Calculated properties

When Bi24MoSb7Te48 (Cm, No. 8) is calculated with r²SCAN+rVV10, the bulk modulus is 26 GPa.

We ran r²SCAN on the GdCd3(10-10) surface (P63/mmc, No. 194) and found that its work function φ is 3.88 eV.

We ran the study of a defect (r²SCAN, against HSE06's band edges) on fluorine in an interstitial position in ZrMoO5 (C2/c, No. 15) and found that its energy of formation of the defect with the Fermi energy at the gap centre, in the growth limit that favours it is 0.60 eV and its E_f(F_i) at E_F = E_VBM + E_g/2 with μ_F at its elemental value is -2.20 eV.

We ran r²SCAN on Na3Sr2TaO6 (C2/m) and found that its low-frequency dielectric constant is 13.4.

When the Zr3Zn(0 0 1) surface (I4/mmm, No. 139) is calculated with GGA-PBEsol, the γ_surf is 1.75 J/m².

When the BaCdGeTe4(1 1 0) surface (Ama2, No. 40) is calculated with r²SCAN, the γ_surf is 0.26 J/m².

We ran the study of adsorption in HSE06+D4 (starting from r²SCAN's structures) on the La2Ni2Bi(0 1 0) surface (Cmmm, No. 65) and found that its HSE06-D4 adsorption energy of OH is -1.40 eV, its HSE06+D4 adsorption energy of chlorine is -2.35 eV and its chlorine adsorption energy minus OH adsorption energy from HSE06 with the D4 dispersion correction is -0.95 eV.

When ZrCrSi (Pnma, No. 62) is calculated with r²SCAN, the V/N is 16.4 Å³/atom.

We ran r²SCAN+rVV10 on Sr3IrO6 (P21/c, No. 14) and found that its E_form is -2.34 eV/atom.

We ran r²SCAN on La3CoO7 (Cmcm, No. 63) and found that its modulus of rigidity is 49 GPa and its Young's modulus E is 129 GPa.

We ran r²SCAN on Ni7PdSi8 (P-1, No. 2) and found that its magnetization M is 0.00 Bohr magnetons per atom.

We ran r²SCAN+rVV10 on the ordered BiTe0.5S2.5(1 0 0) surface (Cmcm, No. 63) (remark: perhaps lowered by a distortion) and found that its γ_surf is 0.21 J/m².

When Ni on Sn's site in ZrSnO4 (Cmmm) is calculated with r²SCAN, against HSE06's band edges, the donor ionization energy ΔE_D from the conduction band edge is 3.52 eV, the acceptor ionization energy ΔE_A from the valence band edge is 1.60 eV and the depth of the deepest CTL from the closest band edge is 1.89 eV.

When Tm4GeSe3 (I4/mmm, No. 139) is calculated with r²SCAN+rVV10, the modulus of rigidity is 57 GPa and the Young's modulus E is 140 GPa.

When Zr3O2 (R-3m, No. 166) is calculated with r²SCAN+rVV10, the magnetization M is 0.00 Bohr magnetons per atom.

When BiGeTe3 (R-3) is calculated with r²SCAN, the magnetization M is 0.00 Bohr magnetons per atom.